Simulation summary

orthorhombic La2PdPtIn2Ga4 (C222); r2SCAN+D3(BJ); volume: 20.6 Å^3/atom
triclinic In2AlGaB2N6 (P1), pressure: 4.5 GPa; PBEsol (remark: without LO-TO splitting); ω_max(Γ): 1294 cm⁻¹
MgZn2O3 (I-4m2), -2.25% biaxial strain in the (110) plane, other dimensions held; PET-MAD-S 1.6 (machine-learned potential); E(ε) − E(0): 11.17 meV atom⁻¹; mean in-plane stress σ_∥ (positive = tensile): -7.054 GPa
trigonal VSn2S5Se (P3m1); BEEF-vdW (remark: doubtful: it relaxed to a cell whose proportions differ from the given one's by over 8%); E_form: -0.51 eV per atom
YbNi4Cd (F-43m), -3% biaxial strain in the (111) plane, other dimensions held; SevenNet-0 (machine-learned potential); lowest Γ-point phonon frequency excluding acoustic modes (imaginary reported as negative): 110.2 cm⁻¹
CsNbO3 (P4mm); OFR2 (remark: doubtful); directional harmonic mean hole mass ⟨1/m_h*⟩⁻¹: 1.637 m_e
rhombohedral molybdenum nitride Mo3N2 (R-3c); optB86b-vdW; volume: 11.3 Å^3/atom
CdIn2Se2Te2 (C2); LDA; electron effective mass m*: 0.07 m_e
rhombohedral Ga2Al3PSb4 (R3m), shear strain of +1.5% between the [0001] and [11-20] directions; PBEsol (remark: without LO-TO splitting); ω_max(Γ): 411 cm⁻¹
trigonal GaB3N3As (P3m1); PET-OMAD-S (machine-learned potential); bulk elastic modulus: 216 GPa
monoclinic Sb2BiPTe2Se4 (Cm); SCAN+rVV10; E_form: -0.12 eV per atom
trigonal cesium iridium oxide CsIrO2 (P-3m1); PBEsol; bulk elastic modulus: 123 GPa